First-principles data

O_Rh in Rh(110) (site depth 4.0 Å), O shifts off the site during geometry optimization / rev-vdW-DF2 / z(O) − z(top atoms of clean surface) -4.76 Å / O displacement from the ideal lattice site 0.97 Å / distance between O and the closest Rh atom 1.99 Å / Bader charge on O -0.75 e / Δr_max (host atoms) 0.06 Å
TS geometry for migration of atomic oxygen into Ir(111), O at 1.7 at./nm², between its strongest binding sites 0 to 2.15 Å and 2.15 to 4.3 Å under the surface / rev-vdW-DF2 (remark: magnetic, but relaxed without spin; the saddle leads to a state with a displaced host atom) / z(O) − z(top atoms of clean surface) -1.64 Å / distance between O and the closest Ir atom 1.96 Å / Bader charge on O -0.80 e